Pt-Ag-Cu compound Pt2AgCu2 (space group No. 107) by EAM (force field) -> shear modulus (Hill average) 49.22 GPa, Young's modulus (Hill average) 133.5 GPa, elastic constant C11 239.7 GPa, elastic constant C12 111.1 GPa, elastic constant C13 134.4 GPa, elastic constant C33 168.6 GPa
Ta-Mn-Ru compound Ta2MnRu3 (space group No. 123) by PET-OMat-S (machine-learned potential) -> shear modulus (Hill average) 88.24 GPa, Young's modulus (Hill average) 232.9 GPa, elastic constant C11 339.1 GPa, elastic constant C12 206.9 GPa, elastic constant C13 144.0 GPa, elastic constant C33 291.1 GPa
AgMgPS2O2 (space group C2) by MACE-MPA-0 (machine-learned potential) -> shear modulus (Hill average) 12.24 GPa, Young's modulus (Hill average) 32.41 GPa, Poisson's ratio (Hill average) 0.324, longitudinal speed of sound in a polycrystal 3.841 km/s, transverse speed of sound in a polycrystal 1.962 km/s, elastic Debye temperature 243.8 K
As2In4NP (space group No. 156) by PET-OMAD-S (machine-learned potential) -> shear modulus (Hill average) 27.18 GPa, Young's modulus (Hill average) 71.55 GPa, elastic constant C11 99.73 GPa, elastic constant C12 48.00 GPa, elastic constant C13 40.95 GPa, elastic constant C33 127.0 GPa
ordered MgS0.2Se0.2Te0.6 (space group No. 160) by PET-MAD-S 1.6 (machine-learned potential) -> shear modulus (Hill average) 15.26 GPa, Young's modulus (Hill average) 40.70 GPa, elastic constant C11 64.84 GPa, elastic constant C12 28.80 GPa, elastic constant C13 26.49 GPa, elastic constant C33 73.14 GPa
Au-Pt compound Au6Pt5 (space group No. 71) by MACE-MPA-0 (machine-learned potential) (remark: doubtful: it relaxed to a cell whose proportions differ from the given one's by over 8%) -> shear modulus (Hill average) 28.57 GPa, Young's modulus (Hill average) 80.59 GPa, Poisson's ratio (Hill average) 0.410, longitudinal speed of sound in a polycrystal 3.191 km/s, transverse speed of sound in a polycrystal 1.245 km/s, elastic Debye temperature 161.3 K
Ba2In2OP2 (space group No. 139) by MACE-MPA-0 (machine-learned potential) -> shear modulus (Hill average) 23.92 GPa, Young's modulus (Hill average) 62.33 GPa, elastic constant C11 88.93 GPa, elastic constant C12 46.90 GPa, elastic constant C13 28.44 GPa, elastic constant C33 90.51 GPa
CuHg2GaS4 (copper mercury gallium sulfide) (space group No. 121) by PET-MAD-S 1.6 (machine-learned potential) -> shear modulus (Hill average) 20.75 GPa, Young's modulus (Hill average) 56.31 GPa, elastic constant C11 80.51 GPa, elastic constant C12 54.46 GPa, elastic constant C13 58.61 GPa, elastic constant C33 86.68 GPa
ordered LiMg0.5Cd0.5As (space group No. 115) by MACE-MPA-0+D3(BJ) (machine-learned potential) -> shear modulus (Hill average) 30.84 GPa, Young's modulus (Hill average) 78.74 GPa, elastic constant C11 103.5 GPa, elastic constant C12 33.53 GPa, elastic constant C13 40.42 GPa, elastic constant C33 93.21 GPa
Hf3Nb3Pt2 (space group Pmm2), on the lattice of Ta3Nb3Pt2 by PET-OMat-S (machine-learned potential) -> shear modulus (Hill average) 80.28 GPa, Young's modulus (Hill average) 213.7 GPa, Poisson's ratio (Hill average) 0.331, longitudinal speed of sound in a polycrystal 4.719 km/s, transverse speed of sound in a polycrystal 2.372 km/s, elastic Debye temperature 304.9 K
scandium digermanate (space group No. 12), at 9 GPa by rigid-ion Morse (force field) -> shear modulus (Hill average) 71.91 GPa, Young's modulus (Hill average) 193.2 GPa, Poisson's ratio (Hill average) 0.344, longitudinal speed of sound in a polycrystal 8.301 km/s, transverse speed of sound in a polycrystal 4.052 km/s, elastic Debye temperature 592.5 K
Sn2HfO4 (tin hafnium oxide) (space group No. 135) by MACE-MPA-0 (machine-learned potential) -> shear modulus (Hill average) 17.06 GPa, Young's modulus (Hill average) 46.39 GPa, elastic constant C11 60.28 GPa, elastic constant C12 55.89 GPa, elastic constant C13 32.31 GPa, elastic constant C33 149.8 GPa
Hf-Co-Ag compound Hf2Co2Ag (space group No. 127) by PET-OMat-S (machine-learned potential) -> shear modulus (Hill average) 50.37 GPa, Young's modulus (Hill average) 135.3 GPa, elastic constant C11 199.7 GPa, elastic constant C12 118.6 GPa, elastic constant C13 115.2 GPa, elastic constant C33 194.2 GPa
Zr-Cd compound ZrCd3 (space group No. 221) by MACE-MPA-0 (machine-learned potential) -> shear modulus (Hill average) 41.32 GPa, Young's modulus (Hill average) 103.5 GPa, elastic constant C11 105.2 GPa, elastic constant C12 51.64 GPa, elastic constant C44 55.24 GPa, Poisson's ratio (Hill average) 0.252
Ta-W-Ni-Al compound TaWNiAl (space group No. 216) by EAM (force field) -> shear modulus (Hill average) 31.08 GPa, Young's modulus (Hill average) 86.98 GPa, elastic constant C11 159.0 GPa, elastic constant C12 136.5 GPa, elastic constant C44 59.48 GPa, Poisson's ratio (Hill average) 0.399
Mo-Pt compound MoPt4 (space group No. 166) by MACE-MPA-0 (machine-learned potential) -> shear modulus (Hill average) 66.46 GPa, Young's modulus (Hill average) 183.3 GPa, elastic constant C11 364.4 GPa, elastic constant C12 220.0 GPa, elastic constant C13 175.5 GPa, elastic constant C33 401.2 GPa